TiTa3Si2 in Fmm2 by DFT-PBEsol -> V/N 16 Å3/atom